Within hybrid DFT (HSE06), a substitutional Ag impurity at the Zn site in wurtzite ZnO (space group P6_3mc) (charge 0, spin 1/2, about C3v symmetry, nucleus: Zn with 4 O at 1.96 to 2.00 Å, 3.26 Å from the atom with the most spin, mean of 3 alike) (remark: the isotropic part lacks core polarization) is found to have a ⁶⁷Zn isotropic hyperfine interaction A_iso of -6.67 MHz and an axial hyperfine parameter b(⁶⁷Zn) (where A∥ = a + 2b) of -0.65 MHz.

Within hybrid DFT (HSE06), a substitutional N impurity at the O site in InGaZnO4 (space group P2/m) (Ga and Zn ordered in rows, charge 0, spin 1/2, on the O site with 2 Ga and 2 Zn at a mean 2.03 Å, about Cs symmetry, nucleus: Zn with 4 O at 1.95 to 1.99 Å, 2.5 Å from the atom with the most spin) (remark: the isotropic part lacks core polarization) is found to have a ⁶⁷Zn isotropic hyperfine interaction A_iso of -16.5 MHz and an axial hyperfine parameter b(⁶⁷Zn) (where A∥ = a + 2b) of 2.48 MHz.